Calculated properties

## a-In–Ga–Zn–O with cation ratio In:Ga:Zn = 4:1:1, O atom (bonded to 2 In and 1 Ga; 3.09 Å from the defect) at interstitial H (charge +1; as a hydroxyl; nearest metals Ga at 2.7 Å, In at 2.7 Å, In at 2.8 Å, In at 2.9 Å and In at 3.0 Å)
r²SCAN results
remark: not checked against measurements; a learned potential made the glass; includes a lasting rearrangement of the glass; without the cell's charged background, about 0.2 eV higher per unit of positive charge; with the core hole its sign may differ
initial-state ΔBE(O 1s) vs. the O mean in the defect-free film: 0.24 eV
O 1s binding energy shift in the initial-state approximation, relative to the same atom without the defect: -0.08 eV

## amorphous In-Ga-Zn oxide (In:Ga:Zn = 1:4:1), O atom (bonded to 1 In and 2 Ga; 2.87 Å from the defect) at an O vacancy holding one H (charge +1; as H on metal; the missing O was bonded to 1 In, 2 Ga and 1 Zn; nearest metals Ga at 1.8 Å, Zn at 2.1 Å, Ga at 2.3 Å, In at 2.4 Å and Ga at 3.5 Å)
r²SCAN results
remark: not checked against measurements; a learned potential made the glass; without the cell's charged background, about 0.2 eV higher per unit of positive charge; with the core hole its sign may differ
initial-state ΔBE(O 1s) vs. the O mean in the defect-free film: 0.23 eV
O 1s binding energy shift in the initial-state approximation, relative to the same atom without the defect: 0.19 eV

## amorphous Ga-Zn oxide (Ga:Zn = 2:1), O atom (bonded to 2 Ga and 1 Zn; 2.88 Å from the defect) at an O vacancy with one H 3.4 Å away (charge +1; as H on metal; the missing O was bonded to 2 Ga and 1 Zn; the metals nearest to the vacant site are Ga at 1.7 Å, Ga at 2.0 Å, Zn at 2.1 Å, Ga at 3.3 Å and Zn at 3.4 Å)
r²SCAN results
remark: not checked against measurements; a learned potential made the glass; without the cell's charged background, about 0.2 eV higher per unit of positive charge; with the core hole its sign may differ
initial-state ΔBE(O 1s) vs. the O mean in the defect-free film: -0.49 eV
O 1s binding energy shift in the initial-state approximation, relative to the same atom without the defect: -0.34 eV

## am-Ga2O3, O atom (bonded to 3 Ga; 3.68 Å from the defect) at interstitial H (charge -1; as H on metal; nearest metals Ga at 1.6 Å, Ga at 2.5 Å, Ga at 3.0 Å, Ga at 3.2 Å and Ga at 3.3 Å)
r²SCAN results
remark: not checked against measurements; a learned potential made the glass; usually not the lowest form at this charge; includes a lasting rearrangement of the glass; without the cell's charged background, about 0.2 eV higher per unit of positive charge; with the core hole its sign may differ
initial-state ΔBE(O 1s) vs. the O mean in the defect-free film: 0.20 eV
O 1s binding energy shift in the initial-state approximation, relative to the same atom without the defect: 0.12 eV

## amorphous In-Ga-O with In:Ga = 2:1, O atom (bonded to 2 In and 1 Ga; 2.66 Å from the defect) at an O vacancy holding two H (charge 0; as two H on metals; the missing O was bonded to 4 In; nearest metals In at 2.2 Å, In at 2.2 Å, In at 2.3 Å, In at 2.4 Å and Ga at 3.7 Å)
r²SCAN results
remark: not checked against measurements; a learned potential made the glass; with the core hole its sign may differ
initial-state ΔBE(O 1s) vs. the O mean in the defect-free film: -0.11 eV
O 1s binding energy shift in the initial-state approximation, relative to the same atom without the defect: -0.01 eV

## amorphous InGaZnO4, O atom (bonded to 1 In, 1 Ga and 1 Zn; 3.28 Å from the defect) at an O vacancy holding one H (charge -1; as H on metal; the missing O was bonded to 2 In, 1 Ga and 1 Zn; nearest metals In at 1.8 Å, Zn at 1.9 Å, Ga at 2.3 Å, In at 2.6 Å and Zn at 3.0 Å)
r²SCAN results
remark: not checked against measurements; a learned potential made the glass; it may ionize in a larger cell; metals trap two of the electrons, and in HSE06 such forms are almost never as stable as charge +1; without the cell's charged background, about 0.2 eV higher per unit of positive charge; with the core hole its sign may differ
initial-state ΔBE(O 1s) vs. the O mean in the defect-free film: -0.58 eV
O 1s binding energy shift in the initial-state approximation, relative to the same atom without the defect: -0.33 eV

## amorphous In-Zn-O with In:Zn = 2:1, O atom (bonded to 3 In and 1 Zn; 3.35 Å from the defect) at an O vacancy (charge 0; the missing O was bonded to 3 In; nearest metals In at 1.7 Å, In at 2.1 Å, In at 3.4 Å, In at 3.6 Å and In at 3.8 Å)
r²SCAN results
remark: not checked against measurements; a learned potential made the glass; it may ionize in a larger cell; with the core hole its sign may differ
initial-state ΔBE(O 1s) vs. the O mean in the defect-free film: 0.35 eV
O 1s binding energy shift in the initial-state approximation, relative to the same atom without the defect: -0.05 eV

## amorphous In-Zn oxide (In:Zn = 5:1), O atom (bonded to 4 In; 3.37 Å from the defect) at an O vacancy holding two H (charge 0; as two H on metals; the missing O was bonded to 3 In; nearest metals In at 2.0 Å, In at 2.1 Å, In at 2.2 Å, In at 3.3 Å and Zn at 3.3 Å)
r²SCAN results
remark: not checked against measurements; a learned potential made the glass; with the core hole its sign may differ
initial-state ΔBE(O 1s) vs. the O mean in the defect-free film: 0.24 eV
O 1s binding energy shift in the initial-state approximation, relative to the same atom without the defect: -0.02 eV

## amorphous In-Zn-O with In:Zn = 1:5, O atom (bonded to 1 In and 3 Zn; 2.79 Å from the defect) at an O vacancy with one H 4.0 Å away (charge -1; as H on metal; the missing O was bonded to 4 Zn; the metals nearest to the vacant site are In at 1.9 Å, Zn at 2.0 Å, Zn at 2.0 Å, Zn at 2.0 Å and In at 3.2 Å)
r²SCAN results
remark: not checked against measurements; a learned potential made the glass; it may ionize in a larger cell; metals trap two of the electrons, and in HSE06 such forms are almost never as stable as charge +1; without the cell's charged background, about 0.2 eV higher per unit of positive charge; with the core hole its sign may differ
initial-state ΔBE(O 1s) vs. the O mean in the defect-free film: -0.35 eV
O 1s binding energy shift in the initial-state approximation, relative to the same atom without the defect: -0.04 eV

## a-In–Ga–Zn–O with cation ratio In:Ga:Zn = 1:2:1, O atom (bonded to 2 In and 1 Zn; to 2 In and 2 Ga without the defect; 1.90 Å from the defect) at an O vacancy (charge +2; the missing O was bonded to 1 In and 2 Zn; nearest metals Zn at 2.0 Å, In at 2.0 Å, Zn at 2.1 Å, Ga at 3.5 Å and In at 3.7 Å)
r²SCAN results
remark: not checked against measurements; a learned potential made the glass; includes a lasting rearrangement of the glass; without the cell's charged background, about 0.2 eV higher per unit of positive charge; with the core hole its sign may differ
initial-state ΔBE(O 1s) vs. the O mean in the defect-free film: -0.12 eV
O 1s binding energy shift in the initial-state approximation, relative to the same atom without the defect: -0.23 eV

## a-In–Ga–Zn–O with cation ratio In:Ga:Zn = 2:1:1, O atom (bonded to 2 In and 1 Ga; to 3 In and 1 Ga without the defect; 2.50 Å from the defect) at an O vacancy holding one H (charge -1; as H on metal; the missing O was bonded to 3 In and 1 Zn; nearest metals Zn at 1.7 Å, In at 1.9 Å, In at 2.0 Å, In at 2.4 Å and Ga at 3.7 Å)
r²SCAN results
remark: not checked against measurements; a learned potential made the glass; it may ionize in a larger cell; metals trap two of the electrons, and in HSE06 such forms are almost never as stable as charge +1; without the cell's charged background, about 0.2 eV higher per unit of positive charge; with the core hole its sign may differ
initial-state ΔBE(O 1s) vs. the O mean in the defect-free film: 0.31 eV
O 1s binding energy shift in the initial-state approximation, relative to the same atom without the defect: -0.19 eV

## a-In–Ga–Zn–O with cation ratio In:Ga:Zn = 2:1:3, O atom (bonded to 2 In and 1 Zn; to 3 In and 1 Zn without the defect; 3.27 Å from the defect) at interstitial H (charge -1; as a hydroxyl; nearest metals Zn at 2.4 Å, Zn at 2.5 Å, Ga at 2.5 Å, In at 2.8 Å and Ga at 3.0 Å)
r²SCAN results
remark: not checked against measurements; a learned potential made the glass; metals trap two of the electrons, and in HSE06 such forms are almost never as stable as charge +1; includes a lasting rearrangement of the glass; without the cell's charged background, about 0.2 eV higher per unit of positive charge; with the core hole its sign may differ
initial-state ΔBE(O 1s) vs. the O mean in the defect-free film: -0.72 eV
O 1s binding energy shift in the initial-state approximation, relative to the same atom without the defect: -0.98 eV

## amorphous Ga-Zn-O with Ga:Zn = 5:1, O atom (bonded to 2 Ga and 2 Zn; 3.68 Å from the defect) at interstitial H (charge -1; as a hydroxyl; nearest metals Ga at 2.3 Å, Ga at 2.6 Å, Ga at 2.7 Å, Zn at 3.0 Å and Ga at 3.2 Å)
r²SCAN results
remark: not checked against measurements; a learned potential made the glass; metals trap two of the electrons; includes a lasting rearrangement of the glass; without the cell's charged background, about 0.2 eV higher per unit of positive charge; with the core hole its sign may differ
initial-state ΔBE(O 1s) vs. the O mean in the defect-free film: 0.07 eV
O 1s binding energy shift in the initial-state approximation, relative to the same atom without the defect: -0.04 eV

## amorphous In-Ga-O with In:Ga = 1:1, O atom (bonded to 2 In and 2 Ga; to 1 In and 2 Ga without the defect; 3.49 Å from the defect) at an O vacancy (charge 0; the missing O was bonded to 1 In and 2 Ga; nearest metals In at 1.3 Å, Ga at 1.6 Å, In at 3.5 Å, Ga at 3.5 Å and Ga at 3.5 Å)
r²SCAN results
remark: not checked against measurements; a learned potential made the glass; includes a lasting rearrangement of the glass; with the core hole its sign may differ
initial-state ΔBE(O 1s) vs. the O mean in the defect-free film: -0.13 eV
O 1s binding energy shift in the initial-state approximation, relative to the same atom without the defect: -0.15 eV

## amorphous In-Ga-O with In:Ga = 1:5, O atom (bonded to 2 Ga; 3.01 Å from the defect) at interstitial H (charge -1; as H on metal; nearest metals Ga at 1.9 Å, In at 1.9 Å, Ga at 3.0 Å, Ga at 3.2 Å and Ga at 3.5 Å)
r²SCAN results
remark: not checked against measurements; a learned potential made the glass; usually not the lowest form at this charge; without the cell's charged background, about 0.2 eV higher per unit of positive charge; with the core hole its sign may differ
initial-state ΔBE(O 1s) vs. the O mean in the defect-free film: -1.03 eV
O 1s binding energy shift in the initial-state approximation, relative to the same atom without the defect: 0.00 eV

## a-In–Ga–Zn–O with cation ratio In:Ga:Zn = 3:1:1, O atom (bonded to 3 In and 1 Ga; 2.58 Å from the defect) at an O vacancy with one H 3.6 Å away (charge -1; as H on metal; the missing O was bonded to 3 In; the metals nearest to the vacant site are Ga at 1.7 Å, In at 1.7 Å, In at 2.3 Å, In at 3.1 Å and In at 3.1 Å)
r²SCAN results
remark: not checked against measurements; a learned potential made the glass; it may ionize in a larger cell; metals trap two of the electrons, and in HSE06 such forms are almost never as stable as charge +1; without the cell's charged background, about 0.2 eV higher per unit of positive charge; with the core hole its sign may differ
initial-state ΔBE(O 1s) vs. the O mean in the defect-free film: 0.22 eV
O 1s binding energy shift in the initial-state approximation, relative to the same atom without the defect: -0.05 eV

## a-In–Ga–Zn–O with cation ratio In:Ga:Zn = 1:1:2, O atom (of a hydroxyl; neighbours Zn at 1.98 Å (which has 4 O), In at 2.24 Å (6 O), In at 2.39 Å (6 O); H at 0.968 Å; 0.97 Å from the defect) at interstitial H (charge -1; as a hydroxyl; nearest metals Zn at 2.4 Å, In at 2.6 Å, In at 2.7 Å, Ga at 2.9 Å and Zn at 2.9 Å)
r²SCAN results
remark: not checked against measurements; a learned potential made the glass; it may ionize in a larger cell; metals trap two of the electrons, and in HSE06 such forms are almost never as stable as charge +1; includes a lasting rearrangement of the glass; without the cell's charged background, about 0.2 eV higher per unit of positive charge; with the core hole its sign may differ
initial-state ΔBE(O 1s) vs. the O mean in the defect-free film: 0.81 eV
O 1s binding energy shift in the initial-state approximation, relative to the same atom without the defect: 1.75 eV

## am-In2O3, O atom (bonded to 3 In; 3.75 Å from the defect) at an O vacancy holding two H (charge 0; as two H on metals; the missing O was bonded to 4 In; nearest metals In at 2.0 Å, In at 2.2 Å, In at 2.3 Å, In at 2.4 Å and In at 3.3 Å)
r²SCAN results
remark: not checked against measurements; a learned potential made the glass; with the core hole its sign may differ
initial-state ΔBE(O 1s) vs. the O mean in the defect-free film: -0.16 eV
O 1s binding energy shift in the initial-state approximation, relative to the same atom without the defect: -0.13 eV

## amorphous Ga-Zn-O with Ga:Zn = 1:2, O atom (bonded to 1 Ga and 3 Zn; 2.24 Å from the defect) at interstitial H (charge -1; as a hydroxyl; nearest metals Zn at 2.2 Å, Zn at 2.4 Å, Zn at 2.4 Å, Zn at 2.4 Å and Zn at 2.7 Å)
r²SCAN results
remark: not checked against measurements; a learned potential made the glass; metals trap two of the electrons, and in HSE06 such forms are almost never as stable as charge +1; includes a lasting rearrangement of the glass; without the cell's charged background, about 0.2 eV higher per unit of positive charge; with the core hole its sign may differ
initial-state ΔBE(O 1s) vs. the O mean in the defect-free film: 0.62 eV
O 1s binding energy shift in the initial-state approximation, relative to the same atom without the defect: 0.23 eV

## a-In–Ga–Zn–O with cation ratio In:Ga:Zn = 1:3:6, O atom (bonded to 2 Ga and 1 Zn; 3.93 Å from the defect) at an O vacancy holding one H (charge +1; as H on metal; the missing O was bonded to 1 In, 1 Ga and 2 Zn; nearest metals Zn at 1.9 Å, Zn at 2.0 Å, Ga at 2.4 Å, In at 2.4 Å and Zn at 2.9 Å)
r²SCAN results
remark: not checked against measurements; a learned potential made the glass; without the cell's charged background, about 0.2 eV higher per unit of positive charge; with the core hole its sign may differ
initial-state ΔBE(O 1s) vs. the O mean in the defect-free film: 0.40 eV
O 1s binding energy shift in the initial-state approximation, relative to the same atom without the defect: 0.39 eV

## amorphous Ga-Zn oxide (Ga:Zn = 1:5), O atom (bonded to 1 Ga and 2 Zn; 2.79 Å from the defect) at an O vacancy holding one H (charge -1; as H on metal; the missing O was bonded to 4 Zn; nearest metals Zn at 1.6 Å, Zn at 1.8 Å, Zn at 1.8 Å, Zn at 2.5 Å and Zn at 3.4 Å)
r²SCAN results
remark: not checked against measurements; a learned potential made the glass; metals trap two of the electrons, and in HSE06 such forms are almost never as stable as charge +1; without the cell's charged background, about 0.2 eV higher per unit of positive charge; with the core hole its sign may differ
initial-state ΔBE(O 1s) vs. the O mean in the defect-free film: -0.23 eV
O 1s binding energy shift in the initial-state approximation, relative to the same atom without the defect: -0.16 eV

## amorphous In-Zn oxide (In:Zn = 1:2), O atom (bonded to 1 In and 3 Zn; 3.45 Å from the defect) at interstitial H (charge -1; as a hydroxyl; nearest metals Zn at 2.5 Å, Zn at 2.6 Å, Zn at 2.6 Å, In at 2.7 Å and In at 2.7 Å)
r²SCAN results
remark: not checked against measurements; a learned potential made the glass; it may ionize in a larger cell; metals trap two of the electrons, and in HSE06 such forms are almost never as stable as charge +1; includes a lasting rearrangement of the glass; without the cell's charged background, about 0.2 eV higher per unit of positive charge; with the core hole its sign may differ
initial-state ΔBE(O 1s) vs. the O mean in the defect-free film: -0.11 eV
O 1s binding energy shift in the initial-state approximation, relative to the same atom without the defect: -0.12 eV

## amorphous Ga-Zn oxide (Ga:Zn = 1:1), O atom (bonded to 2 Ga and 1 Zn; 2.90 Å from the defect) at interstitial H (charge -1; as H on metal; nearest metals Zn at 1.6 Å, Zn at 1.8 Å, Ga at 2.8 Å, Zn at 2.9 Å and Zn at 2.9 Å)
r²SCAN results
remark: not checked against measurements; a learned potential made the glass; usually not the lowest form at this charge; without the cell's charged background, about 0.2 eV higher per unit of positive charge; with the core hole its sign may differ
initial-state ΔBE(O 1s) vs. the O mean in the defect-free film: -0.02 eV
O 1s binding energy shift in the initial-state approximation, relative to the same atom without the defect: -0.14 eV

## a-In–Ga–Zn–O with cation ratio In:Ga:Zn = 2:1:2, O atom (bonded to 2 In and 1 Ga; to 2 In and 2 Ga without the defect; 2.58 Å from the defect) at an O vacancy with one H 3.2 Å away (charge -1; as H on metal; the missing O was bonded to 1 In, 1 Ga and 2 Zn; the metals nearest to the vacant site are Ga at 1.5 Å, In at 1.9 Å, Zn at 2.2 Å, In at 3.0 Å and In at 3.6 Å)
r²SCAN results
remark: not checked against measurements; a learned potential made the glass; metals trap two of the electrons, and in HSE06 such forms are almost never as stable as charge +1; without the cell's charged background, about 0.2 eV higher per unit of positive charge; with the core hole its sign may differ
initial-state ΔBE(O 1s) vs. the O mean in the defect-free film: -0.42 eV
O 1s binding energy shift in the initial-state approximation, relative to the same atom without the defect: -0.33 eV

## amorphous In-Zn-O with In:Zn = 1:1, O atom (neighbours Zn at 1.93 Å (which has 4 O), In at 2.03 Å (4 O), Zn at 2.05 Å (5 O), Zn at 2.08 Å (4 O); 2.42 Å from the defect) at an O vacancy (charge +2; the missing O was bonded to 2 In and 2 Zn; nearest metals In at 2.4 Å, In at 2.7 Å, Zn at 2.7 Å, Zn at 2.7 Å and Zn at 2.7 Å)
r²SCAN results
remark: not checked against measurements; a learned potential made the glass; without the cell's charged background, about 0.2 eV higher per unit of positive charge; with the core hole its sign may differ
initial-state ΔBE(O 1s) vs. the O mean in the defect-free film: 0.65 eV
O 1s binding energy shift in the initial-state approximation, relative to the same atom without the defect: 0.74 eV

## amorphous In-Ga-O with In:Ga = 1:2, O atom (bonded to 2 In and 2 Ga; to 1 In and 2 Ga without the defect; 3.98 Å from the defect) at an O vacancy with two H 3.5 and 4.1 Å away (charge 0; as two H on metals; the missing O was bonded to 1 In and 2 Ga; the metals nearest to the vacant site are Ga at 2.0 Å, In at 2.0 Å, Ga at 2.3 Å, In at 3.0 Å and In at 3.5 Å)
r²SCAN results
remark: not checked against measurements; a learned potential made the glass; with the core hole its sign may differ
initial-state ΔBE(O 1s) vs. the O mean in the defect-free film: 0.15 eV
O 1s binding energy shift in the initial-state approximation, relative to the same atom without the defect: 0.10 eV

## amorphous In-Ga-Zn oxide (In:Ga:Zn = 2:3:1), O atom (bonded to 3 Ga; 3.91 Å from the defect) at an O vacancy holding one H (charge -1; as H on metal; the missing O was bonded to 1 In, 2 Ga and 1 Zn; nearest metals In at 1.6 Å, Ga at 2.0 Å, Ga at 2.1 Å, Zn at 2.7 Å and Ga at 3.5 Å)
r²SCAN results
remark: not checked against measurements; a learned potential made the glass; it may ionize in a larger cell; metals trap two of the electrons, and in HSE06 such forms are almost never as stable as charge +1; without the cell's charged background, about 0.2 eV higher per unit of positive charge; with the core hole its sign may differ
initial-state ΔBE(O 1s) vs. the O mean in the defect-free film: 0.50 eV
O 1s binding energy shift in the initial-state approximation, relative to the same atom without the defect: 0.04 eV

## a-In–Ga–Zn–O with cation ratio In:Ga:Zn = 1:1:4, O atom (bonded to 3 Zn; to 1 In and 3 Zn without the defect; 3.40 Å from the defect) at an O vacancy with one H 3.6 Å away (charge -1; as H on metal; the missing O was bonded to 2 In and 2 Zn; the metals nearest to the vacant site are In at 1.8 Å, In at 2.1 Å, Zn at 2.3 Å, Zn at 2.4 Å and In at 3.5 Å)
r²SCAN results
remark: not checked against measurements; a learned potential made the glass; it may ionize in a larger cell; metals trap two of the electrons, and in HSE06 such forms are almost never as stable as charge +1; without the cell's charged background, about 0.2 eV higher per unit of positive charge; with the core hole its sign may differ
initial-state ΔBE(O 1s) vs. the O mean in the defect-free film: -0.68 eV
O 1s binding energy shift in the initial-state approximation, relative to the same atom without the defect: -0.54 eV

## amorphous In-Ga-O with In:Ga = 3:1, O atom (bonded to 2 In and 2 Ga; 3.68 Å from the defect) at an O vacancy (charge 0; the missing O was bonded to 4 In; nearest metals In at 1.7 Å, In at 2.2 Å, In at 2.4 Å, In at 2.8 Å and In at 3.3 Å)
r²SCAN results
remark: not checked against measurements; a learned potential made the glass; it may ionize in a larger cell; with the core hole its sign may differ
initial-state ΔBE(O 1s) vs. the O mean in the defect-free film: 0.78 eV
O 1s binding energy shift in the initial-state approximation, relative to the same atom without the defect: -0.14 eV

## a-In–Ga–Zn–O with cation ratio In:Ga:Zn = 5:1:3, O atom (bonded to 3 In and 1 Zn; to 3 In without the defect; 3.63 Å from the defect) at an O vacancy with one H 3.7 Å away (charge +1; as H on metal; the missing O was bonded to 3 In and 1 Zn; the metals nearest to the vacant site are Zn at 1.6 Å, In at 2.1 Å, In at 2.6 Å, Zn at 3.0 Å and In at 3.0 Å)
r²SCAN results
remark: not checked against measurements; a learned potential made the glass; without the cell's charged background, about 0.2 eV higher per unit of positive charge; with the core hole its sign may differ
initial-state ΔBE(O 1s) vs. the O mean in the defect-free film: -0.34 eV
O 1s binding energy shift in the initial-state approximation, relative to the same atom without the defect: -0.09 eV

## amorphous In-Ga-Zn oxide (In:Ga:Zn = 1:3:2), O atom (bonded to 2 Ga and 1 Zn; 3.36 Å from the defect) at interstitial H (charge +1; as a hydroxyl; nearest metals Ga at 2.3 Å, Zn at 2.4 Å, Zn at 2.5 Å, Zn at 2.7 Å and Ga at 2.9 Å)
r²SCAN results
remark: not checked against measurements; a learned potential made the glass; includes a lasting rearrangement of the glass; without the cell's charged background, about 0.2 eV higher per unit of positive charge; with the core hole its sign may differ
initial-state ΔBE(O 1s) vs. the O mean in the defect-free film: 0.04 eV
O 1s binding energy shift in the initial-state approximation, relative to the same atom without the defect: -0.09 eV

## amorphous In-Ga-Zn oxide (In:Ga:Zn = 10:1:1), O atom (bonded to 3 In; 3.32 Å from the defect) at an O vacancy (charge +2; the missing O was bonded to 2 In and 1 Zn; nearest metals Zn at 1.9 Å, In at 2.2 Å, In at 2.3 Å, In at 3.2 Å and In at 3.5 Å)
r²SCAN results
remark: not checked against measurements; a learned potential made the glass; without the cell's charged background, about 0.2 eV higher per unit of positive charge; with the core hole its sign may differ
initial-state ΔBE(O 1s) vs. the O mean in the defect-free film: -0.10 eV
O 1s binding energy shift in the initial-state approximation, relative to the same atom without the defect: 0.14 eV